crystal, theory, remark, adsorption energy from the free atom (negative if bound) [eV]
"adsorbed Al monomer on compressively strained Pt(111) (3%, biaxial)", PBEsol, the same calculation in r2SCAN+rVV10 missed its lab check on metal adatoms; probably depends on the cell's size, -5.078
single Zn adatom on a pseudomorphic Zn bilayer on the Cu(100) surface, r²SCAN+rVV10, "this method missed its lab check on metal adatoms; the adatom is metastable, as it's lower once it enters or rearranges the surface; the adatom is partly embedded, or the surface buckles under it; the added element's arrangement is assumed", -1.459
"P/β-Mo2N(001) (single adatom, clean surface)", RPBE, not checked against measurements, -5.140
a single Ta adatom on Ti(0001) under 3% of biaxial tension, PBEsol, the same calculation in r2SCAN+rVV10 missed its lab check on metal adatoms; functionals disagree on its spin, -6.762
isolated Ga adatom on single-layer hexagonal BN, PBEsol, the same calculation in r2SCAN+rVV10 missed its lab check on metal adatoms, -0.308
one tungsten adatom on a 1×1 commensurate platinum overlayer two atomic layers thick on Ir(111), PBEsol, the same calculation in r2SCAN+rVV10 missed its lab check on metal adatoms; the added element's arrangement is assumed, -6.151
a single Sn adatom on Mg(0001), r²SCAN+rVV10, this method missed its lab check on metal adatoms, -2.952
single Zr atom adsorbed on monolayer 1T-HfS2, r²SCAN+rVV10, this method missed its lab check on metal adatoms; may depend on the cell and k-mesh, -4.857
one adsorbed V atom on an Al(100) substrate, RPBE, the same calculation in r2SCAN+rVV10 missed its lab check on metal adatoms, -3.315
single Au adatom on a MoSe2 monolayer, rev-vdW-DF2, the same calculation in r2SCAN+rVV10 missed its lab check on metal adatoms, -0.943
C monomer on Ag(100), PBEsol, not checked against measurements, -4.916
"lone Hf ad-atom directly on MgO(100), with no layer in between", r²SCAN+rVV10, this method missed its lab check on metal adatoms, -2.151
"a single Ni adatom on diamond(111), with one H on each top C atom", HSE06+D3(BJ)//r²SCAN+rVV10, the same calculation in r2SCAN+rVV10 missed its lab check on metal adatoms; it has partly or wholly broken a bond of the surface, -0.265
Ni monomer on Rh(110), PBEsol, the same calculation in r2SCAN+rVV10 missed its lab check on metal adatoms, -5.135
isolated W atom on a WSe2 monolayer under 1.5% in-plane biaxial tensile strain, r²SCAN+rVV10, "this method missed its lab check on metal adatoms; the adatom is metastable, as it's lower once it enters or rearranges the surface", -1.254